- orthorhombic Hf<sub>2</sub>Ni<sub>2</sub>GeSi (space group Pmn2<sub>1</sub>): MACE-MPA-0 (machine-learned potential) V/N 15.2 A^3/atom
- tetragonal ZrHfN<sub>2</sub> (space group P4/mmm): GGA-PBEsol softest optical mode frequency at q = 0 (negative if unstable) 177.6 1/cm